HLE17 gives the (11-20) surface of Ga4NP2As [P3m1] (5.6 Å film) an IP of 6.5 eV.

MACE-MPA-0+D3(BJ) (machine-learned potential) predicts that the (100) surface of In2PAs [Pmn21] (10.6 Å film) has a surface formation energy of 0.7 J/m2.

PBEsol+D3(BJ) predicts that MgCdTeSe [Cc, no. 9] has an average electron effective mass of 0.13 m₀.

DFT-r2SCAN predicts that a neutral Au-on-Sn antisite in SrAu4Sn [F-43m] (24-atom cell) has an average outward relaxation of the first-neighbor shell around the defect of -0.012 angstrom and a maximum atomic displacement in the host lattice of 0.085 angstrom.